GeSe glass, reaction Ge-Ge + NH3 → Ge-NH2 + H-Ge of one molecule with one Ge-Ge bond, at one 2.5 Å bond picked for a low transition state and for a low product, with the attacked Ge bonded to 3 Se and 1 Ge, and the leaving Ge to 4 Ge at angles of 82°, 107° and 112° to the bond / r2SCAN+rVV10 (remark: barely checked against measurements; a learned potential made the glass; probably about 0.2 eV too low, to judge by coupled cluster on molecules) / energy of the transition state with respect to the separated reactants (free molecule and glass): 1.02 eV / ΔE‡ relative to the molecule's lowest minimum beside the bond: 1.11 eV